Calculated properties

Formula & Space group & Method & Mean atomic volume [Å^3/atom] \\
\hline
Nb3GeC & Cmcm & r²SCAN & 14.8 \\